First-principles data

an O vacancy with 2 N in place of 2 O beside it near the interface of amorphous HfO2 on amorphous In2O3, 5.4 Å into the amorphous HfO2 from interface 1 / DFT-HSE06 (remark: one site in one model; one charge is only metastable; involves a charge at which two N have bonded as N2 or its anion; the defect moves or rebonds away from this site; includes a wider rearrangement of the stack; an unsure charge correction; this method missed its lab check) / defect level (+6/+5) above E_V of a-In2O3: 2.43 eV / defect level (+6/+4) above E_V of a-In2O3: 2.20 eV